DFT results

HSE predicts that a C dangling bond (backed by three C, a C on a Si site of the top layer) with Al in place of the C near the interface of SiO2 on the polar faces of 4H-SiC (model 4) (d = 1.1 Å into 4H-SiC, interface 1: SiO2/Si-face 4H-SiC(0001)) (remark: one site in one model; shallow levels aren't counted) has a q (stable for all E_F in the 4H-SiC gap) of 0.00 e.